ZrW₂O₇ [P2₁, No. 4] by r2SCAN+rVV10 => enthalpy of formation -2.68 eV atom⁻¹
VMn₄H₅ [I4/m, No. 87], (121) slab by r²SCAN => γ_surf 1.26 J m-2
YGaO2 [R-3m] by r²SCAN => volume 15.4 Å3/atom
ZnInPTe [Pmn21] by HSE06 => calculated Eg (direct) 1.67 eV
Ru₃Si [I-4, No. 82] by r²SCAN => mass density 10.32 g/cm^3, energy relative to competing phases 96 meV per atom, E_coh per atom 6.12 eV atom⁻¹, density of states at the Fermi energy 0.76 per eV per atom
NiTh₄N₃ [Cmcm, No. 63], (111) slab, NM calculation by r²SCAN => work function φ 2.60 eV
Hf4CoPd5Sn4 [P-42m], double counting: fixed, bands: r2scan, kelvin: 600 by r2SCAN+DMFT at 600 K with a fixed double counting => percentage of magnetic-ion-derived states at the poorer edge of the DMFT gap Eg, reported as 0 if Eg is zero or set by a wide band 0.00 %
Li₈NbSe₆ [R-3, No. 148] by r²SCAN => enthalpy of formation -1.26 eV atom⁻¹